DFT results

With DFT (PBEsol), we obtain for ordered Au4Cu3In0.5Ga0.5 in Cmmm (remark: doubtful: the cell and its end members may not have kept one structure) a mixing enthalpy with respect to I4/mmm Au4Cu3In and I4/mmm Au4Cu3Ga of -1.974 meV atom⁻¹.